DFT results

Within r²SCAN, an In atom (bonded to 5 O; to 6 O without the defect; 2.12 Å from the defect) at an O vacancy (charge +2; the missing O was bonded to 1 In, 1 Ga and 1 Zn; nearest metals Zn at 1.7 Å, In at 2.1 Å, Ga at 2.9 Å, Zn at 3.2 Å and Zn at 3.5 Å) in InGaZnO4 quenched into the amorphous state at 270 K ps⁻¹ (remark: not checked against measurements; a learned potential made the glass; includes a lasting rearrangement of the glass; without the cell's charged background, about 0.2 eV higher per unit of positive charge; with the core hole its sign may differ) is found to have an In 1s XPS binding energy shift (initial-state approximation) referenced to the mean of all In sites in the defect-free film of 0.45 eV and an In 1s binding energy shift in the initial-state approximation, relative to the same atom without the defect of 1.01 eV.